Relaxed structures from a DFT study of the gas-phase protolysis CrO2Cl2 + HN(CH3)2 → CrO2(N(CH3)2)Cl + HCl

They can include metastable forms and fragments. Learned potentials proposed many of the starting structures.

The reactants' complex (2 C, 2 Cl, 1 Cr, 7 H, 1 N and 2 O atoms, singlet), relaxed in ωB97X-D3(BJ):
15
pbc="F F F"
Cr -0.473 0.005 1.652
Cl -1.421 0.377 3.59
Cl -0.193 2.229 1.512
O -1.567 -0.841 0.97
O 0.723 -0.872 2.053
C -0.62 0.661 -1.303
H -1.38 -0.122 -1.42
H -1.095 1.58 -0.942
H -0.136 0.85 -2.274
N 0.378 0.208 -0.314
H 1.056 0.954 -0.18
C 1.059 -1.023 -0.756
H 1.466 -0.893 -1.771
H 0.334 -1.848 -0.759
H 1.87 -1.266 -0.058
